Simulation summary

According to rev-vdW-DF2 on r2SCAN+rVV10 geometries, single V atom on freestanding pristine monolayer 1T-HfSe$_{2}$ (remark: not checked against measurements) has a through-sheet diffusion barrier from where the atom lands of 1.83 eV.
According to optB88-vdW on rev-vdW-DF2 geometries, an ordered monolayer of the alkyne C10H18 (R-C≡CH → RCC* + ½ H2, R = octyl) on bare Co(0001) surface (3.81 molecules per square nanometre, with 1 in the computational cell) (remark: this kind of calculation missed its lab check; such changes were mostly too negative; noisy by about 0.05 eV) has a WF shift vs. uncoated substrate of -1.20 eV.
According to HISS, a Rh interstitial in sapphire (alumina) (total spin moment of 1 μB in the 0 charge state and 0 μB in the -1 charge state) (remark: one vibration describes it poorly; other motions may carry the capture; such barriers missed their lab check, and real ones can be far lower) has a Marcus barrier height for electron trapping at the defect with charge 0 of 0.04 eV.
According to r2SCAN ΔSCF on r2SCAN+rVV10 geometries, an N atom (in a molecule with no bond to the surface; bonded to 2 C and Zr; one of 3 alike) of intact adsorbed ZrCp(NMe2)3 on amorphous SiO$_{2}$ with 4.1 Si-CH$_{3}$ groups/nm² (surface coverage 0.69 nm⁻²) (remark: not checked against measurements; one small patch, and a learned potential made the glass) has a N 1s core-level shift relative to N bonded to 2 C and Zr in gas-phase ZrCp(NMe2)3 of -0.53 eV, an initial-state part of the N 1s shift (relative to N bonded to 2 C and Zr in gaseous ZrCp(NMe2)3) of 0.16 eV and a final-state (screening) part of the N 1s shift (relative to N bonded to 2 C and Zr in gaseous ZrCp(NMe2)3) of -0.69 eV.
According to r2SCAN on r2SCAN+rVV10 geometries, a C atom (bonded to 3 H and Si; one of 3 alike) of intact adsorbed SiMe3Cl on amorphous HfO$_{2}$ surface at a coverage of 6.7 OH per nm² (surface coverage 0.84 nm⁻²) (remark: one small patch, and a learned potential made the glass) has a ground-state Bader charge of C of -0.74 e, a Bader charge of C with the core hole (hole charge included) of -1.42 e, a screening electrons gained by the adsorbate with the core hole (Bader count, which overstates charge transfer) of 0.06 and a peak-to-peak variation of the initial-state carbon 1s shift among like atoms of 0.27 eV.
According to scalar-relativistic LDA, a two-atom system of uncharged K and Pd in free space (lowest state found, referenced to the free atoms) (remark: not checked against measurements) has a two-body interaction energy at 1.2 Å separation of 44.78 eV, a two-body interaction energy at 1.3 Å separation of 27.85 eV, a two-body interaction energy at 1.4 Å separation of 16.81 eV, a two-body interaction energy at 1.5 Å separation of 9.670 eV, a two-body interaction energy at 1.6 Å separation of 5.124 eV and a two-body interaction energy at 1.8 Å separation of 0.544 eV.
According to B3LYP-D4/C-PCM with 12 explicit outer waters, [Ce(H$_{2}$PO$_{4}$)(H$_{2}$O)$_{7}$]²⁺ dissolved in water (square antiprismatic, doublet, ligand bound by 1 phosphoryl O, protonated at phosphoryl O ×2; ligand, in any protonation state: phosphate) has an average Ce–O bond distance for coordinated phosphoryl groups of 2.413 Å, an average Ce–OH₂ bond length of 2.594 Å, a total number of HBs donated to the outer solvating waters of 13 and a no. of H-bonds accepted from outer H₂O of 5.
According to r2SCAN+rVV10, wurtzite AlN with 8.33% Gd on the cation sublattice (relaxed lattice parameters and positions (zero stress), one Al$_{44}$Gd$_{4}$N$_{48}$ SQS, no configurational averaging) has a mean basal-plane Born effective charge of Al (⊥ c) of 2.56 e, a Z*$_{33}$(Al), mean, with axis 3 along c of 2.71 e, a mean basal-plane Born effective charge of Gd (⊥ c) of 3.18 e, a Z*$_{33}$(Gd), mean, with axis 3 along c of 3.34 e, a mean basal-plane Born effective charge of N (⊥ c) of -2.61 e and a Z*$_{33}$(N), mean, with axis 3 along c of -2.76 e.
According to PBEsol on HSE06 geometries, a vacancy of N next to interstitial H in wurtzite GaN (P63mc) (charge +1, spin 1/2, about Cs symmetry, nucleus: N with 4 Ga at 1.90 to 1.96 Å, 3.89 Å from the atom with the most spin, mean of 2 alike) (remark: this charge is never the stable one) has a ¹⁴N Fermi contact hyperfine constant of 4.20 MHz, a dipolar hyperfine coupling T of ¹⁴N (A∥ = A$_{iso}$ + 2T) of 0.35 MHz, a C$_{Q}$(¹⁴N) of 0.22 MHz and a spin density integrated over the atom's Voronoi cell of 0.007 electrons.
At the RPBE//rev-vdW-DF2 level, the reaction Mo(N(CH3)2)4(g) + 4 CH3OH(g) → Mo(s) + 4 HCN(g) + 4 CO(g) + 12 H2(g) + 4 CH3(g) (remark: this method missed its lab check, putting depositions too far uphill) shows an electronic contribution to the reaction energy of 17.08 eV, a Gibbs free energy of reaction at 200 °C and 1 bar partial pressure of each gas of 1.13 eV, a Gibbs free energy of reaction at 300 °C and 1 bar partial pressure of each gas of -1.48 eV and a Gibbs free energy of reaction at 400 °C and 1 bar partial pressure of each gas of -4.11 eV.
According to r2SCAN, a Zn atom (bonded to 4 O; 3.59 Å from the defect) at interstitial H (charge -1; as H on metal; nearest metals Zn at 1.6 Å, Ga at 1.9 Å, Zn at 2.7 Å, Zn at 3.0 Å and Zn at 3.6 Å) in InGaZnO$_{4}$ in the amorphous phase (remark: such values missed their lab check; a learned potential made the glass; usually not the lowest form at this charge) has a C_Q(⁶⁷Zn) of 20.6 MHz and an EFG tensor asymmetry of 0.63.
According to PBEsol, an Al self-interstitial in scandium trialuminide (Pm$\bar{3}$m) (remark: not checked against measurements) has an effective defect formation energy in the stoichiometric compound at 300 °C of 3.21 eV.
At the r2SCAN + a Boltzmann size-effect model level, Ti2Rh (I4/mmm) ((101) top surface, current along [010], single crystal with fully diffuse surfaces) (remark: not checked against measurements; its bulk resistivity comes from a calculation that missed its lab check) shows a film resistivity ρ at t = 5 nm, T = 295 K of 26.1 μΩ·cm, a film resistivity ρ at t = 10 nm, T = 295 K of 17.2 μΩ·cm and a film resistivity ρ at t = 20 nm, T = 295 K of 12.5 μΩ·cm.
According to DD-PBE0 on HSE06 geometries, Cu on the Ga site in β-gallium oxide (C2/m) (charge 0, spin 1, on the Ga site with 6 O at a mean 2.00 Å, about Cs symmetry, nucleus: O with 3 Ga at 1.87 to 2.08 Å and 1 Cu at 1.98 Å, 1.98 Å from the atom with the most spin) (remark: the sign means little, as η is near 1) has a nuclear quadrupole coupling constant of ¹⁷O of 2.14 MHz.
At the B3LYP-D4/C-PCM level, the second transition state in the aqueous cleavage of the Si-C bond of Si(OH)3-CH2OH (a cluster model of a low-k film, as made or after a plasma) by water (3 further explicit waters, in pure water, associative path; at this point: Si-C breaks and H transfer) shows a length of the Si–C bond to the leaving group of 2.774 Å and an imaginary frequency magnitude of 278 cm-1.
At the r2SCAN+rVV10//rev-vdW-DF2 level, Ru(CO)$_{3}$* → Ru(CO)$_{2}$* + CO* on Ru(10$\bar{1}$1) (remark: this method puts whole depositions too far uphill; a ligand is bound by another atom than usual) shows a surface reaction energy ΔE, each adsorbate in its own cell of -0.81 eV.